DFT results

crystal  symmetry  system  method  vibrational energy ħω of N in the fixed host (lowest of three modes) [meV]  vibrational energy ħω of N in the fixed host (middle of three modes) [meV]  vibrational energy ħω of N in the fixed host (highest of three modes) [meV]
HfB2  P6/mmm  N at a vacancy trap on the B sublattice, N coordinated by 2 B  r2SCAN  29  54  62